Calculated properties

CrF6Pt in P-1 (non-spin-polarized) was studied in HSE06 (remark: doubtful: it includes the strain energy of another functional's geometry), where its energy relative to the ferromagnetic start equals 2375 meV per Cr atom.